{"compound": "orthorhombic Cs2Cu2ZrTe4 (cesium copper zirconium telluride)", "space_group": "C222, no. 21", "method": "PET-OMat-S (machine-learned potential)", "ΔEf [eV atom⁻¹]": -0.78}